crystal  case  theory  remark  initial-state O 1s binding-energy shift (relative to its element's mean in the defect-free film) [eV]  initial-state O 1s binding-energy shift (relative to the same atom without the defect) [eV]
amorphous Ga-Zn oxide (Ga:Zn = 1:2)  O atom (bonded to 2 Ga and 2 Zn; 3.65 Å from the defect) at interstitial H (charge -1; as a hydroxyl; nearest metals Zn at 2.4 Å, Zn at 2.4 Å, Zn at 2.4 Å, Zn at 2.7 Å and Ga at 2.9 Å)  DFT (r2SCAN)  not checked against measurements; a learned potential made the glass; it may ionize in a larger cell; metals trap two of the electrons, and in HSE06 such forms are almost never as stable as charge +1; includes a lasting rearrangement of the glass; without the cell's charged background, about 0.2 eV higher per unit of positive charge; with the core hole its sign may differ  -0.04  0.12